First-principles data

Within TM, MgHgZn2O4 in No. 121 (remark: doubtful: it includes the strain energy of another functional's geometry) is found to have a ΔE_f of -1.43 eV per atom.
Within vdW-DF-C09, Pb4Ge7C5 in No. 6 (remark: doubtful: it includes the strain energy of another functional's geometry) is found to have a ΔE_f of 0.65 eV per atom.
Hf2NbMn3 in No. 166 was studied in GGA-PBEsol, where its ΔE_f equals -0.19 eV per atom.
Within OFR2, Ta3Mn2Pd in No. 123 (remark: doubtful: it includes the strain energy of another functional's geometry) is found to have a ΔE_f of -0.22 eV per atom.